Calculated properties

SOGGA predicts that La2NiO4 (Cmce) (remark: doubtful: the moment doesn't fit the electron count, so bands are partly filled on this k-mesh) has a theoretical gap between filled and empty levels of 0.000 eV.
DFT-HSE06 gives Mo incorporated on the Ti sublattice (Mo(Ti)) in beta-dialuminium titanium pentaoxide (1 in 6) a theoretical gap between filled and empty levels of 2.400 eV and a net spin moment of the cell of 2 μB.
sX-LDA predicts that Ta substituting for Nb (site 5 of 5) in Nb2AsP (C2) (1 in 16) (remark: doubtful: the k-points may have missed a band edge, or a crossing of bands) has a theoretical gap between filled and empty levels of 0.187 eV.
DFT-PBEsol predicts that Hg incorporated on the Cd sublattice (Hg(Cd)) in stannite Cu2CdSnTe4 (1 in 4) has a theoretical gap between filled and empty levels of 0.000 eV.
DFT-r2SCAN gives As incorporated on the Zn sublattice (As(Zn)) in zinc telluride (P6422) (1 in 12) a theoretical gap between filled and empty levels of 0.208 eV.
DFT (LDA) predicts that a neutral Pt vacancy defect (Vac(Pt)) in PtSnS (Pca21) (24-atom cell) has a theoretical gap between filled and empty levels of 0.000 eV.
DFT-r2SCAN predicts that Ni incorporated on the vanadium sublattice (Ni(V)) in vanadium(III) nitride (I41md) (1 in 18) has a theoretical gap between filled and empty levels of 0.000 eV.
SCAN+rVV10 predicts that Ti2Ni-type Hf2Pt has a theoretical gap between filled and empty levels of 0.000 eV.
BEEF-vdW predicts that a neutral In vacancy defect (Vac(In)) (site 2 of 3) in In6NPAs4 (C2) (36-atom cell) has a theoretical gap between filled and empty levels of 0.000 eV.
WC predicts that Cd4Zn4Se7Te (P3m1) has a theoretical gap between filled and empty levels of 0.000 eV.
r2SCAN+D3(BJ)-ATM predicts that Ba2SrNBi (P4/mmm) has a theoretical gap between filled and empty levels of 0.000 eV.
vdW-DF-cx gives Ba3PtAs4 (Immm) a theoretical gap between filled and empty levels of 0.000 eV.
MS-PBEl predicts that Nb incorporated on the W sublattice (Nb(W)) in WGa4 (Im-3m) (1 in 5) has a theoretical gap between filled and empty levels of 0.000 eV.
DFT-r2SCAN predicts that As substituting for Hg in beta-HgS (F-43m) (1 in 27) has a theoretical gap between filled and empty levels of 0.000 eV.
DFT-HSE06 gives Te incorporated on the In sublattice (Te(In)) in rocksalt indium mononitride (1 in 16) a theoretical gap between filled and empty levels of 0.000 eV.
DFT-HSE06 gives Rh substituting for Ge in rutile GeO2 (P42/mnm) (1 in 8) a theoretical gap between filled and empty levels of 1.630 eV and a net spin moment of the cell of 1 μB.